{"formula": "SnS-type PbSnSeTe monolayer with Sn and Se on top and Pb and Te on the bottom", "case": "structural relaxation initialized in a polar state", "xc": "r2SCAN+rVV10", "remark": "not checked against measurements; another form is lower than the polar one", "Pb-Se distance for Pb with 5 neighbors [angstrom]": 2.78, "shortest Pb-Te bond distance (Pb coordination number 5) [angstrom]": 3.13, "longest Pb-Te distance for 5-coordinate Pb [angstrom]": 3.30, "shortest Sn-Se bond distance (Sn coordination number 5) [angstrom]": 2.85, "longest Sn-Se distance for 5-coordinate Sn [angstrom]": 3.61, "Sn-Te distance for Sn with 5 neighbors [angstrom]": 2.93}